Simulation summary

Formula, Space group, System, Theory, Remark, Result
IrLa3Ni2Sn3, P31m, -, GGA-PBEsol, -, density of states within about 0.4 eV of the Fermi energy 0.513 states/eV per atom
Cs2O13V5, I4mm, "substitutional sulfur on the oxygen site (site 4 of 4), 1 out of 26", r²SCAN, doubtful, calculated largest energy gap near the Fermi level 1.174 eV
CuSc3(010) surface, Immm, 9.5 Å thick film, HISS, -, calculated VBM–CBM gap 0.00 eV
Cl4Cs2F2Se, I4/mmm, "substitutional antimony on the selenium site, 1 out of 4", DD-PBE0, -, calculated energy gap between occupied and unoccupied states 2.614 eV; total spin magnetic moment of the cell 1 μ_B; highest spin moment of any atom 0.304 μ_B